First-principles data

1. CaMg (space group Cmmm): r2SCAN+D4 (remark: doubtful: it includes the strain energy of another functional's geometry) ΔE_mix vs. P63/mmc Mg and P63/mmc Ca -93.92 meV/atom